Calculated properties

According to rev-vdW-DF2, paraelectric ISSb (+1.2% uniaxial strain parallel to [010]) has an E_strained − E_unstrained of 0.632 meV per atom and a σ (uniaxial, tension positive) of 0.572 GPa. According to GGA-PBEsol, Au2PdPt in P2/m (+1.5% uniaxial strain parallel to [100]) has an E_strained − E_unstrained of 1.892 meV per atom and a σ (uniaxial, tension positive) of 2.429 GPa. According to PET-MAD-S 1.6 (machine-learned potential), CoIrNi2Si4 in Pm (ε_biax = +2.4% in the (001) plane, all other strains zero) has an E_strained − E_unstrained of 17.51 meV per atom and a ⟨σ∥⟩ (tension positive) of 8.905 GPa. At the MACE-MPA-0 (machine-learned potential) level, a 2D form of Bi3Ge2SbTe8 (+3% in-plane biaxial strain) shows an E_strained − E_unstrained of 10.71 meV per atom and a mean in-plane 2D stress (positive = tensile) of 2.226 N/m. According to GGA-PBEsol, tetragonal O2Zr (+1.5% uniaxial strain parallel to [001]) has an E_strained − E_unstrained of 1.972 meV per atom and a σ (uniaxial, tension positive) of 4.163 GPa. At the MEAM (force field) level, epsilon-Fe (+0.5% biaxial strain parallel to (0001)) shows an E_strained − E_unstrained of 0.523 meV per atom and a ⟨σ∥⟩ (tension positive) of 1.381 GPa. According to r2SCAN+D3(BJ), CuGaO8W2 in P2 (-3.6% uniaxial strain parallel to [001]) has an E_strained − E_unstrained of 10.31 meV per atom and a σ (uniaxial, tension positive) of -8.520 GPa. At the PET-OMat-S (machine-learned potential) level, Cd4ZnHgTe6 in Pm (+2.25% uniaxial strain along [010], other dimensions held) shows an E_strained − E_unstrained of 3.136 meV per atom and a σ (uniaxial, tension positive) of 1.238 GPa. At the PET-OMAD-S (machine-learned potential) level, Cu2PdSn in P2_1/m (ε_biax = +1% in the (001) plane, all other strains zero) shows an E_strained − E_unstrained of 2.505 meV per atom and a ⟨σ∥⟩ (tension positive) of 2.677 GPa. According to GGA-PBEsol, CuN2RbTi in P-4m2 (-1.6% biaxial strain parallel to (110)) has an E_strained − E_unstrained of 5.328 meV per atom and a ⟨σ∥⟩ (tension positive) of -3.219 GPa. According to LDA, InN (ε_biax = +3% in the (0001) plane, all other strains zero) (remark: doubtful: it includes the strain energy of another functional's geometry) has an E_strained − E_unstrained of 34.03 meV per atom. According to SevenNet-l3i5 (machine-learned potential), AlInSb2 in Pmn2_1 (+0.75% biaxial strain parallel to (100)) has an E_strained − E_unstrained of 0.750 meV per atom and a ⟨σ∥⟩ (tension positive) of 0.484 GPa.